DFT results

DFT-r2SCAN run on zirconium platinum silicide (ZrPt₂Si₂) [P4/nmm] finished: formation energy per atom = -0.97 eV atom⁻¹